Li1 Na1 O4 Ta2 (space group P-3m1), +0.8% biaxial strain in the (0001) plane
functional: DFT-PBE
average volume per atom: 11 Å³/atom

Nb1 O4 V1 (space group Pc)
functional: CHGNet 0.3.0 (machine-learned potential)
average volume per atom: 12 Å³/atom